{"compound": "Sn2CdHgTe4", "space_group": "Cm", "method": "HSE06 hybrid DFT", "theoretical smallest direct gap [eV]": 0.947}